Calculated properties

TiTa2 (space group P-3m1, trigonal)
functional: r2SCAN+D4
compression modulus: 166 GPa

NiPd3O4 (space group Pmna, orthorhombic)
functional: r2SCAN+U
compression modulus: 174 GPa

monoclinic WO2 (space group P21/c)
functional: r2SCAN+U
compression modulus: 238 GPa

GeAsTe3 (space group R3m, rhombohedral)
functional: r2SCAN+rVV10
compression modulus: 36 GPa